Simulation summary

C15 Pt2Eu, cobalt substituting for platinum, substituted fraction x = 1/16 by HSE06 (remark: doubtful) -> substitutional energy 0.96 eV
rhombohedral InAgSeTe (R3m), arsenic substituting for tellurium, substituted fraction x = 1/7 by HSE06 -> density of states within about 0.4 eV of the Fermi energy 0.198 states/eV per atom
trigonal Ca2SrO3 (P-3m1), indium substituting for calcium, substituted fraction x = 1/8 by SCAN -> total spin moment ms of the cell 0.998 μ_B, highest spin magnetic moment among all atomic sites 0.311 μ_B
GeCr2VSe6 (R3) by r²SCAN -> a-axis lattice constant 6.463 Å, lattice constant c 17.23 Å
hexagonal InPdLa (10-10) surface (P-62m), slab thickness = 6.6 Å by GGA-PBEsol -> density of states within about 0.2 eV of the Fermi energy 0.795 states/eV per atom
rhombohedral V3Ta4C7 (R-3m), manganese substituting for vanadium (site 2 of 2), doped with 16.7% manganese by r²SCAN -> a-axis lattice constant 3.085 Å, lattice constant c 52.03 Å, average bond length at the dopant site (6 nearest neighbors) 2.111 Å, volume change per atom -0.098 %
monoclinic RhCa2F8 (001) surface (C2/m), slab thickness = 8.5 Å by vdW-DF2 -> CBM depth below vacuum 6.40 eV
monoclinic Nb4Ta4AsP7 (Cm), zirconium substituting for tantalum (site 2 of 4), substituted fraction x = 1/8 by WC (remark: doubtful: it includes the strain energy of another functional's geometry) -> substitutional energy -0.42 eV